Relaxed structures from a DFT study of an O vacancy near the interface of amorphous HfO2 on amorphous Al2O3

They can include metastable forms and reference structures, such as a clean host or a free molecule. Learned potentials proposed many of the starting structures, and made any amorphous part.

A periodic cell (Al52Hf40O157, charge +2), relaxed in HSE06:
249
Lattice="11 0 0 0 11 0 0 0 23.3476" pbc="T T T"
Al 3.333 7.163 0.076
O 0.766 4.516 0.156
Hf 0.062 6.55 0.282
Hf 4.71 2.262 0.425
Hf 1.22 9.506 0.353
O 2.432 0.173 0.534
O 9.678 3.081 0.52
O 7.167 7.289 0.525
O 3.772 5.449 0.56
Hf 8.182 1.835 0.82
Hf 4.53 9.993 1.016
Hf 8.085 8.943 1.089
O 1.753 7.618 1.204
O 10.06 8.216 1.172
O 4.437 7.804 1.392
O 8.595 10.977 1.472
O 7.448 5.016 1.588
O 0.993 1.944 1.67
O 6.328 9.805 1.829
O 5.056 3.715 1.946
Hf 5.344 5.779 1.889
O 4.42 1.101 1.993
O 10.18 5.621 2.011
Hf 0.068 3.76 2.152
O 0.858 9.903 2.338
O 7.064 1.748 2.624
Hf 2.332 0.701 2.736
O 3.409 9.906 2.674
O 1.64 4.421 3.046
Hf 2.904 7.974 3.124
Hf 10.656 8.387 3.163
O 8.45 9.042 3.181
Hf 8.442 5.28 3.336
O 3.91 6.252 3.383
Hf 7.373 10.875 3.381
O 9.532 3.487 3.529
O 6.595 6.468 3.5
Hf 5.287 2.592 3.651
O 1.154 7.227 3.75
O 3.482 1.773 4.12
O 9.439 6.978 4.172
O 7.066 3.959 4.314
O 1.237 0.848 4.415
O 8.953 0.564 4.479
O 4.51 4.194 4.589
Hf 2.611 5.076 4.604
Hf 7.491 7.934 4.751
O 6.366 9.74 4.77
Hf 8.379 2.506 5.028
O 3.254 8.456 5.018
O 10.753 9.163 5.011
O 6.436 1.55 5.151
Hf 10.745 0.121 5.468
O 1.851 3.465 5.549
Hf 5.77 5.534 5.543
O 7.797 5.999 5.666
O 5.772 7.537 5.877
Hf 2.599 1.586 6.043
O 10.131 5.1 6.126
O 1.429 6.025 6.082
Hf 10.616 7.165 6.07
Hf 4.662 9.244 6.078
O 4.133 0.209 6.163
O 10.297 2.074 6.181
O 8.552 8.593 6.263
O 3.906 5.621 6.656
O 1.392 0.005 6.804
O 4.242 2.746 6.864
O 8.152 3.183 6.873
Hf 0.663 4.093 7.039
Hf 5.632 1.253 7.175
O 0.982 8.174 7.317
O 6.337 4.988 7.43
Hf 8.461 5.118 7.442
O 9.878 10.641 7.394
O 7.705 0.844 7.505
Hf 7.914 9.859 7.588
Hf 2.602 6.908 7.705
O 5.873 10.129 7.73
O 9.628 6.923 7.834
O 1.621 2.393 7.852
O 3.757 8.64 7.919
Hf 9.412 1.797 8.067
Hf 4.725 4.169 8.285
Hf 0.616 9.922 8.314
O 10.065 3.811 8.425
O 1.641 5.217 8.424
O 5.93 2.558 8.745
O 3.981 0.88 8.854
O 4.103 5.926 9.304
O 10.976 0.791 9.368
O 8.386 9.304 9.393
O 8.341 5.505 9.49
Hf 4.333 9.961 9.472
Hf 2.133 1.589 9.637
O 2.11 10.323 9.678
O 3.34 3.364 9.77
Hf 9.37 7.334 9.846
O 10.981 8.621 9.824
O 8.879 2.146 9.996
O 2.152 7.209 9.97
O 5.8 8.535 10.115
Hf 2.273 5.142 10.333
O 5.899 0.088 10.466
Hf 9.516 4.081 10.487
Hf 5.192 2.079 10.602
O 0.82 3.785 10.556
O 5.534 4.082 10.774
Hf 4.541 7.142 10.887
O 10.426 6.032 11.012
Hf 7.248 9.705 11.078
Hf 1.476 8.777 11.231
O 3.58 8.925 11.199
Hf 10.176 0.904 11.311
O 3.55 1.275 11.372
O 1.173 1.463 11.546
O 8.345 7.916 11.485
O 8.289 0.366 11.997
O 8.143 4.423 12.007
Al 6.428 4.785 12.027
O 6.113 6.547 12.044
O 10.836 9.996 11.99
O 10.071 2.797 12.086
O 3.225 5.948 12.063
Al 0.761 3.199 12.232
O 6.034 2.135 12.598
Al 2.518 1.167 12.778
Al 10.706 6.261 12.751
O 1.059 7.455 12.835
Al 7.464 7.379 12.962
O 6.846 9.148 12.99
Al 7.645 1.565 13.112
O 0.648 4.795 13.094
O 2.011 10.413 13.202
O 1.984 2.775 13.452
O 9.026 6.322 13.526
O 10.627 0.961 13.721
Al 2.678 6.589 13.681
Al 0.255 10.33 13.686
O 6.495 4.661 13.818
Al 8.272 4.604 13.895
O 3.438 8.185 14.014
O 3.798 0.863 14.082
O 8.465 2.783 14.132
Al 5.347 1.648 14.2
Al 3.394 9.96 14.299
O 6.817 0.624 14.424
O 4.293 5.984 14.648
Al 6.782 9.859 14.598
Al 1.467 3.988 14.703
O 6.729 7.346 14.743
Al 10.001 2.199 14.777
Al 4.872 7.656 15.027
Al 5.372 4.737 15.146
O 1.844 5.738 15.117
O 5.112 9.601 15.104
O 10.752 9.591 15.178
O 10.755 3.743 15.273
O 5.153 2.971 15.363
O 8.142 9.313 15.605
O 8.327 5.138 15.74
Al 8.142 7.413 15.9
O 2.76 10.428 15.861
O 2.38 3.004 15.977
Al 2.981 1.184 16.157
O 9.651 1.249 16.198
O 9.889 7.067 16.2
Al 10.059 5.03 16.41
Al 9.28 10.482 16.382
Al 10.982 8.441 16.513
O 4.731 0.817 16.71
O 4.422 7.884 16.743
O 5.83 4.979 16.887
Al 1.948 6.116 16.852
Al 4.275 9.951 16.933
Al 5.399 2.385 17.076
O 1.526 7.818 17.193
Al 7.553 4.515 17.276
O 7.089 2.729 17.379
O 0.448 5.38 17.439
Al 8.661 1.873 17.548
O 7.394 7.294 17.517
O 8.071 0.14 17.628
O 9.314 3.853 17.636
O 10.326 9.724 17.616
O 2.487 1.467 17.816
Al 2.494 3.275 17.782
O 3.098 5.18 17.797
Al 5.722 7.808 17.915
O 5.699 9.578 18.047
O 4.356 3.179 18.345
O 3.023 9.979 18.282
Al 4.821 5.035 18.4
Al 2.118 8.587 18.707
Al 7.115 10.277 18.788
O 1.184 3.531 18.993
O 7.753 5.139 18.957
O 5.286 6.631 19.133
O 9.218 2.003 19.202
Al 0.251 5.07 19.208
Al 8.111 6.943 19.242
Al 10.704 10.374 19.24
Al 2.717 0.445 19.303
Al 8.83 3.786 19.542
O 9.835 6.777 19.507
O 7.803 8.848 19.542
O 0.896 0.582 19.617
O 0.662 8.96 19.646
O 1.219 6.29 19.996
O 3.071 7.939 20.012
O 6.755 0.455 20.11
Al 1.035 2.256 20.219
O 5.358 4.456 20.181
O 2.785 1.984 20.302
Al 3.989 3.226 20.399
O 9.466 10.76 20.404
O 10.254 4.251 20.507
Al 0.048 7.557 20.491
Al 8.31 1.288 20.56
O 3.816 10.649 20.589
O 7.845 3.051 20.83
Al 5.743 6.087 20.945
Al 2.769 6.343 20.861
O 7.297 6.948 20.922
O 3.023 4.551 21.151
Al 7.31 8.672 21.238
Al 4.022 8.901 21.178
Al 5.338 0.291 21.264
O 5.093 2.263 21.42
O 5.727 9.361 21.489
Al 6.412 3.483 21.646
O 4.371 6.964 21.742
O 0.485 2.438 21.907
Al 9.573 10.635 22.15
O 0.096 8.083 22.188
O 8.526 1.032 22.321
Al 10.38 3.881 22.365
O 6.42 5.096 22.362
O 8.429 9.315 22.446
O 1.971 6.358 22.473
O 9.462 5.532 22.72
O 3.176 8.965 22.825
Al 2.526 4.566 22.927
O 0.115 10.961 22.884
O 5.21 0.37 23.036
O 2.843 2.801 23.235
Al 1.356 1.563 23.284
O 6.642 2.724 23.299
Al 7.784 5.728 23.32

A periodic cell (Al52Hf40O157, charge +1, net moment 1 μB), relaxed in HSE06:
249
Lattice="11 0 0 0 11 0 0 0 23.3476" pbc="T T T"
Al 7.801 5.745 0.007
Al 3.321 7.172 0.036
O 0.764 4.528 0.158
Hf 0.063 6.563 0.254
Hf 1.201 9.513 0.332
Hf 4.705 2.288 0.43
O 2.419 0.184 0.521
O 9.675 3.094 0.52
O 3.765 5.463 0.541
O 7.156 7.279 0.614
Hf 8.175 1.852 0.804
Hf 4.53 10 0.985
Hf 8.091 8.959 1.074
O 1.749 7.625 1.187
O 10.068 8.236 1.155
O 4.432 7.814 1.355
O 8.591 10.994 1.465
O 7.472 4.999 1.606
O 0.99 1.954 1.665
Hf 5.372 5.798 1.842
O 6.327 9.817 1.808
O 5.061 3.738 1.948
O 4.409 1.121 1.99
O 10.19 5.644 2.019
Hf 0.071 3.775 2.146
O 0.866 9.905 2.33
O 7.059 1.761 2.616
O 3.419 9.913 2.647
Hf 2.321 0.697 2.72
O 1.645 4.427 3.04
Hf 2.934 7.974 3.086
Hf 10.691 8.36 3.143
O 8.461 9.052 3.162
Hf 8.459 5.288 3.347
O 3.952 6.261 3.374
Hf 7.378 10.889 3.36
O 9.54 3.498 3.539
O 6.608 6.485 3.487
Hf 5.274 2.593 3.65
O 1.2 7.207 3.724
O 3.47 1.761 4.109
O 9.464 6.992 4.174
O 7.066 3.971 4.315
O 1.214 0.855 4.398
O 8.949 0.573 4.476
O 4.495 4.193 4.574
Hf 2.6 5.111 4.6
Hf 7.512 7.962 4.734
O 6.376 9.753 4.748
Hf 8.373 2.509 5.032
O 3.269 8.468 4.981
O 10.765 9.158 4.984
O 6.437 1.561 5.151
Hf 5.776 5.568 5.447
Hf 10.736 0.112 5.462
O 1.854 3.483 5.542
O 7.82 6.014 5.627
O 5.8 7.558 5.859
Hf 2.585 1.572 6.02
O 1.394 6.051 6.081
Hf 10.582 7.18 6.085
Hf 4.666 9.244 6.06
O 4.13 0.201 6.16
O 10.298 2.072 6.189
O 10.12 5.1 6.153
O 8.57 8.604 6.263
O 3.893 5.653 6.582
O 4.237 2.716 6.78
O 1.386 10.984 6.774
O 8.169 3.185 6.884
Hf 0.661 4.067 7.04
Hf 5.621 1.246 7.202
O 6.331 5.006 7.332
O 0.948 8.206 7.314
Hf 8.435 5.125 7.426
O 9.879 10.652 7.408
O 7.695 0.838 7.52
Hf 7.924 9.852 7.612
Hf 2.55 6.941 7.695
O 5.882 10.108 7.727
O 1.637 2.362 7.83
O 9.603 6.918 7.853
O 3.754 8.637 7.887
Hf 9.407 1.798 8.083
Hf 4.661 4.199 8.096
Hf 0.636 9.969 8.333
O 1.776 5.118 8.357
O 10.087 3.8 8.478
O 5.947 2.653 8.695
O 4.04 0.872 8.847
O 4.186 5.954 9.282
O 10.979 0.82 9.383
O 8.388 9.293 9.415
O 8.267 5.512 9.484
Hf 4.363 9.94 9.455
O 3.508 3.386 9.603
Hf 2.169 1.7 9.69
O 2.141 10.32 9.688
O 2.02 7.142 9.827
O 10.957 8.631 9.809
Hf 9.379 7.312 9.863
O 8.782 2.127 9.991
O 5.872 8.522 10.104
Hf 2.425 5.122 10.278
O 5.892 0.073 10.504
Hf 9.352 4.045 10.5
Hf 5.265 2.147 10.566
O 1.225 3.567 10.558
Hf 4.732 7.073 10.885
O 5.454 4.101 10.994
O 10.423 5.907 10.98
O 3.603 8.797 11.109
Hf 7.269 9.719 11.12
Hf 1.502 8.695 11.164
Hf 10.228 0.861 11.329
O 3.555 1.498 11.323
O 8.413 7.923 11.53
O 1.218 1.33 11.626
O 8.34 0.323 11.992
O 10.192 2.819 11.959
O 3.276 6.016 11.974
O 10.93 9.96 11.999
O 8.14 4.382 12.079
O 6.219 6.489 12.122
Al 0.895 3.119 12.234
Al 6.428 4.702 12.225
O 6.218 2.149 12.601
Al 10.768 6.178 12.713
Al 2.644 1.096 12.785
O 1.101 7.396 12.765
Al 7.543 7.361 13
O 6.841 9.119 13.022
O 0.766 4.742 13.063
Al 7.79 1.517 13.177
O 2.05 10.431 13.368
O 2.054 2.69 13.544
O 9.117 6.263 13.54
Al 2.746 6.601 13.615
O 4.167 0.563 13.656
O 10.479 0.919 13.673
Al 0.297 10.356 13.7
O 6.585 4.553 13.986
Al 8.369 4.564 14.004
O 3.524 8.188 14.019
Al 5.453 1.59 14.128
O 8.609 2.764 14.155
Al 3.539 9.993 14.348
O 6.913 0.575 14.467
O 4.375 5.856 14.469
Al 1.492 4.072 14.712
O 6.783 7.291 14.747
Al 6.788 9.805 14.654
Al 10.133 2.175 14.866
Al 4.906 7.529 15.017
O 1.95 5.827 15.07
Al 5.341 4.603 15.195
O 10.789 9.603 15.194
O 10.771 3.82 15.293
O 5.165 9.496 15.313
O 5.123 2.786 15.424
O 8.186 9.245 15.6
O 8.441 5.157 15.807
Al 8.172 7.38 15.924
O 3.072 10.833 15.852
O 2.332 3.207 16.058
O 9.621 1.218 16.244
Al 2.15 1.341 16.172
O 9.933 7.106 16.23
Al 9.319 10.421 16.36
Al 10.22 5.206 16.45
Al 0.049 8.449 16.526
O 4.303 7.322 16.675
Al 2.286 6.261 16.811
O 5.843 4.896 16.905
Al 4.335 10.329 17.071
Al 5.502 2.379 17.185
O 1.623 7.928 17.161
O 7.249 2.849 17.319
Al 7.623 4.658 17.329
O 0.718 5.516 17.338
O 5.373 0.699 17.43
Al 8.521 1.669 17.547
O 7.338 7.19 17.492
O 10.375 9.731 17.619
O 8.041 10.992 17.609
O 2.613 1.579 17.829
Al 2.566 3.413 17.83
Al 5.591 7.621 17.822
O 9.604 4.386 17.949
O 3.202 5.184 17.911
O 5.504 9.329 18.047
O 2.947 10.085 18.25
O 4.444 3.187 18.45
Al 4.917 4.989 18.488
Al 2.107 8.663 18.709
Al 6.84 10.303 18.673
O 1.183 3.558 18.965
Al 0.165 5.055 19.031
O 9.126 2.075 19.117
O 7.617 5.138 19.056
O 5.311 6.594 19.192
Al 10.705 10.404 19.238
Al 2.707 0.522 19.315
Al 8.005 7 19.267
O 9.725 6.897 19.505
O 7.649 8.903 19.482
O 0.87 0.661 19.553
Al 8.826 3.862 19.588
O 0.662 9 19.678
O 1.122 6.273 19.962
O 3.054 7.941 19.972
O 6.714 0.451 20.098
Al 1.01 2.329 20.218
O 2.756 2.012 20.348
O 5.365 4.462 20.307
Al 3.988 3.23 20.427
O 9.462 10.817 20.386
Al 8.272 1.303 20.525
O 10.276 4.242 20.549
Al 0 7.565 20.463
O 3.796 10.662 20.571
Al 2.692 6.332 20.797
O 7.848 3.065 20.86
Al 5.736 6.121 21.004
O 7.269 7.017 20.982
O 2.99 4.56 21.134
Al 7.266 8.757 21.19
Al 3.997 8.902 21.161
Al 5.31 0.318 21.269
O 5.087 2.264 21.443
O 5.68 9.393 21.54
Al 6.404 3.52 21.657
O 4.333 6.99 21.733
O 0.48 2.436 21.92
Al 9.551 10.661 22.13
O 0.084 8.09 22.173
O 8.488 1.042 22.305
Al 10.382 3.89 22.359
O 6.421 5.131 22.425
O 1.951 6.367 22.445
O 8.404 9.337 22.424
O 9.458 5.552 22.731
O 3.141 8.982 22.804
Al 2.517 4.583 22.91
O 0.089 10.964 22.876
O 5.2 0.4 23.043
O 2.839 2.822 23.235
Al 1.36 1.581 23.279
O 6.633 2.752 23.308

A periodic cell (Al52Hf40O157), relaxed in HSE06:
249
Lattice="11 0 0 0 11 0 0 0 23.3476" pbc="T T T"
Al 3.298 7.184 0.008
O 0.746 4.54 0.15
Hf 0.034 6.574 0.245
Hf 1.176 9.53 0.321
Hf 4.688 2.329 0.431
O 2.399 0.2 0.506
O 9.663 3.09 0.508
O 3.751 5.475 0.517
O 7.106 7.271 0.635
Hf 8.159 1.855 0.794
Hf 4.504 10.015 0.949
O 10.017 8.229 1.147
Hf 8.046 8.962 1.069
O 1.723 7.637 1.159
O 4.407 7.838 1.322
O 8.572 10.994 1.466
O 7.458 4.989 1.582
O 0.989 1.963 1.67
Hf 5.345 5.834 1.842
O 6.295 9.843 1.798
O 4.379 1.163 1.986
O 5.051 3.77 1.959
O 10.168 5.643 2.006
Hf 0.065 3.787 2.144
O 0.834 9.903 2.321
O 7.039 1.764 2.601
O 3.392 9.937 2.603
Hf 2.34 0.735 2.729
Hf 2.884 7.995 3.047
O 1.622 4.426 3.059
Hf 10.642 8.381 3.131
O 8.421 9.042 3.156
Hf 8.422 5.264 3.314
O 3.886 6.272 3.306
Hf 7.372 10.897 3.365
O 9.53 3.486 3.518
O 6.584 6.454 3.5
Hf 5.292 2.627 3.654
O 1.153 7.237 3.693
O 3.496 1.8 4.133
O 9.403 6.966 4.163
O 7.082 3.961 4.333
O 1.256 0.873 4.421
O 8.961 0.58 4.463
O 4.511 4.215 4.615
Hf 2.618 5.138 4.607
Hf 7.459 7.926 4.726
O 6.364 9.742 4.735
O 3.236 8.543 4.919
Hf 8.381 2.514 5.041
O 10.727 9.178 4.96
O 6.456 1.547 5.139
Hf 10.76 0.118 5.451
O 1.919 3.487 5.562
Hf 5.716 5.545 5.633
O 7.749 6.031 5.748
O 5.771 7.573 5.868
O 1.295 6.019 6.015
Hf 4.642 9.254 6.021
O 4.186 0.241 6.104
Hf 2.634 1.601 6.069
O 10.042 5.048 6.117
Hf 10.491 7.148 6.053
O 10.294 2.085 6.179
O 8.576 8.573 6.229
O 3.801 5.888 6.419
O 1.417 10.996 6.776
O 8.1 3.141 6.915
O 4.364 2.788 7.024
Hf 0.629 4.068 6.988
Hf 5.65 1.211 7.203
O 0.892 8.192 7.245
O 9.894 10.624 7.383
O 7.716 0.79 7.513
O 6.269 4.986 7.51
Hf 8.421 5.082 7.476
Hf 2.494 6.928 7.601
Hf 7.926 9.806 7.584
O 5.884 10.069 7.7
O 1.631 2.376 7.822
O 9.586 6.877 7.845
O 3.698 8.641 7.828
Hf 9.416 1.773 8.072
O 1.594 5.218 8.335
Hf 0.648 9.927 8.302
O 10.074 3.776 8.421
Hf 4.91 3.996 8.644
O 3.916 0.727 8.701
O 6.016 2.326 8.956
O 0.03 0.782 9.335
O 4.17 5.868 9.354
O 8.384 9.213 9.373
Hf 4.326 9.845 9.407
O 8.365 5.44 9.534
Hf 2.263 1.608 9.598
O 3.212 3.467 9.68
O 2.132 10.261 9.702
O 2.06 7.213 9.786
O 10.945 8.655 9.81
Hf 9.394 7.287 9.851
O 8.895 2.121 9.99
O 5.847 8.419 10.052
Hf 2.22 5.196 10.254
Hf 9.601 4.019 10.521
O 5.882 10.904 10.468
O 0.794 3.809 10.584
O 5.641 3.955 10.832
Hf 5.619 1.857 10.903
Hf 4.676 7.041 10.907
O 10.492 6.036 11.014
O 3.61 8.8 11.135
Hf 7.301 9.6 11.104
Hf 1.507 8.709 11.167
Hf 10.272 0.813 11.257
O 3.731 1.493 11.264
O 8.402 7.853 11.514
O 1.317 1.434 11.552
O 8.363 0.222 11.85
O 3.2 5.989 11.97
O 0.039 10.01 12.02
O 10.176 2.659 12.07
O 8.303 4.39 12.081
Al 6.577 4.66 12.108
O 6.226 6.415 12.061
Al 0.871 3.152 12.243
O 6.559 2.062 12.694
Al 2.766 1.206 12.753
Al 10.749 6.237 12.768
O 1.11 7.426 12.796
Al 7.533 7.292 13.002
O 6.853 9.054 13.007
O 0.659 4.752 13.115
Al 8.257 1.321 13.362
O 2.191 2.839 13.418
O 2.103 10.583 13.37
O 4.332 0.608 13.599
O 9.093 6.305 13.585
Al 2.733 6.636 13.609
O 10.076 0.749 13.71
Al 0.328 10.445 13.755
O 6.626 4.526 13.899
Al 8.427 4.5 14.023
O 3.535 8.223 13.991
Al 5.698 1.518 14.178
O 8.756 2.77 14.322
Al 3.594 10.062 14.317
O 4.398 5.856 14.433
O 7.102 0.449 14.521
Al 1.517 4.118 14.716
O 6.759 7.29 14.746
Al 6.837 9.688 14.665
Al 10.381 2.105 15.026
Al 4.888 7.528 15.002
Al 5.379 4.583 15.129
O 1.965 5.882 15.067
O 10.849 9.583 15.191
O 5.183 9.498 15.291
O 5.261 2.747 15.403
O 10.829 3.887 15.38
O 8.229 9.163 15.623
O 8.424 5.204 15.828
O 3.114 10.928 15.798
Al 8.193 7.292 15.908
Al 2.003 1.399 16.049
O 2.453 3.292 16.006
O 9.96 7.089 16.243
O 9.619 1.178 16.323
Al 9.281 10.403 16.388
Al 10.254 5.229 16.475
Al 0.056 8.447 16.521
O 4.272 7.297 16.654
Al 2.325 6.29 16.814
O 5.828 4.881 16.875
Al 4.285 10.389 17.055
Al 5.509 2.393 17.188
O 1.629 7.946 17.164
Al 7.605 4.679 17.335
O 7.252 2.866 17.366
O 0.754 5.547 17.363
O 5.381 0.707 17.5
O 7.312 7.182 17.475
Al 8.503 1.657 17.566
O 10.353 9.707 17.627
O 7.994 10.982 17.619
O 2.529 1.597 17.747
Al 2.564 3.422 17.785
Al 5.568 7.634 17.795
O 9.626 4.43 17.983
O 3.197 5.206 17.952
O 5.424 9.337 18.005
O 2.895 10.118 18.211
O 4.428 3.186 18.432
Al 4.909 4.997 18.469
Al 6.727 10.356 18.641
Al 2.084 8.692 18.7
O 1.19 3.563 18.953
Al 0.187 5.043 19.021
O 9.118 2.079 19.13
O 7.606 5.154 19.062
O 5.315 6.607 19.171
Al 10.678 10.412 19.229
Al 2.658 0.56 19.25
Al 7.946 7.039 19.263
O 0.831 0.682 19.543
O 9.651 7.008 19.54
O 7.518 8.931 19.462
Al 8.822 3.877 19.587
O 0.66 9.031 19.695
O 3.038 7.95 19.945
O 1.07 6.294 19.974
O 6.673 0.475 20.107
Al 0.988 2.344 20.208
O 2.738 2.022 20.312
O 5.34 4.476 20.284
Al 3.961 3.249 20.398
O 9.428 10.803 20.38
Al 8.246 1.307 20.522
Al 10.963 7.602 20.466
O 3.77 10.679 20.527
O 10.276 4.243 20.551
Al 2.66 6.343 20.772
O 7.832 3.077 20.857
Al 5.708 6.135 20.987
O 7.228 7.047 20.995
O 2.962 4.571 21.117
Al 3.961 8.925 21.139
Al 7.207 8.791 21.177
Al 5.26 0.352 21.261
O 5.052 2.294 21.435
Al 6.381 3.531 21.64
O 5.628 9.421 21.578
O 4.302 7.002 21.711
O 0.475 2.442 21.918
Al 9.521 10.653 22.124
O 0.06 8.12 22.18
O 8.465 1.042 22.299
Al 10.368 3.895 22.356
O 6.393 5.14 22.405
O 1.925 6.378 22.428
O 8.357 9.343 22.42
O 9.432 5.561 22.722
O 3.103 8.997 22.777
Al 2.496 4.601 22.892
O 0.053 10.973 22.876
O 5.16 0.442 23.035
O 2.82 2.843 23.23
Al 1.349 1.597 23.279
O 6.619 2.764 23.296
Al 7.77 5.755 23.334
